compound & symmetry & method & result \\
\hline
Rb3K2NpS6 & C2/m & r²SCAN+rVV10 & K-site V$_{zz}$ 1.63 ×10²¹ V/m²; K quadrupolar asymmetry parameter η$_{Q}$ 0.24; absolute value of eQV_zz/h at the potassium nucleus 2.38 MHz; highest K NQR frequency 1.20 MHz \\
NbFe4Cu & F-43m & r²SCAN & Nb-site V$_{zz}$ 0.00 ×10²¹ V/m²; Fe-site V$_{zz}$ -7.27 ×10²¹ V/m²; Fe quadrupolar asymmetry parameter η$_{Q}$ 0.00; Cu-site V$_{zz}$ 0.00 ×10²¹ V/m² \\
bismuth antimonide & R$\bar{3}$m, #166 & r²SCAN+rVV10 & Bi-site V$_{zz}$ -10.3 ×10²¹ V/m²; Bi quadrupolar asymmetry parameter η$_{Q}$ 0.00; absolute value of eQV_zz/h at the bismuth nucleus 105 MHz; highest Bi NQR frequency 17.5 MHz; Sb-site V$_{zz}$ -4.57 ×10²¹ V/m²; Sb quadrupolar asymmetry parameter η$_{Q}$ 0.00 \\
Y$_{4}$Ir$_{2}$Ag & R$\bar{3}$m, #166 & r²SCAN & Ag-site V$_{zz}$ -0.28 ×10²¹ V/m²; Ag quadrupolar asymmetry parameter η$_{Q}$ 0.00 \\